Calculated properties

free-standing (110)-cut membrane of rutile-structured TiO₂ (P42/mnm) comprising 6 cationic layers, 2×1 cell, bare, doped with 1 Si for Ti per 38 Å² cell, dopants in the middle layers by one-shot HSE06 on r2SCAN+rVV10 orbitals and geometries (remark: not checked against measurements; one-shot gaps come out too wide in this compound; the k-mesh can miss a band edge) -> electron affinity referenced to the higher of the slab's two vacuum levels 4.58 eV, χ (surface with lower E_vac) 4.41 eV, calculated VBM–CBM gap (counting any surface states) 3.73 eV
unsupported (110) nanosheet of 10 cation layers taken from cubic rock-salt ZnO (Fm-3m), 2×2 cell, with 3 H2O taken up on each face per 51 Å² cell by r2SCAN+rVV10 (remark: not checked against measurements; sensitive to the arrangement of H; the k-mesh can miss a band edge) -> χ (bulk CBM, two-surface average) 2.96 eV
free-standing (210) slab of antipolar orthorhombic (Pbca) HfO₂ with 3 cation layers, indexed on a 10.0 × 5.2 × 5.0 Å cell, bare by r2SCAN+rVV10 (remark: not checked against measurements; it may have no barrier to the lower form; only metastable; the k-mesh can miss a band edge) -> electron affinity referenced to the higher of the slab's two vacuum levels 2.17 eV
free-standing (101) slab of polar orthorhombic (Pca21) ZrO₂ with 7 cation layers, polar axis c, bare by HSE06 on r2SCAN+rVV10 geometries (remark: not checked against measurements; it may have no barrier to the lower form; only metastable; the k-mesh can miss a band edge) -> P+ surface electron affinity 1.29 eV, calculated VBM–CBM gap (counting any surface states) 4.17 eV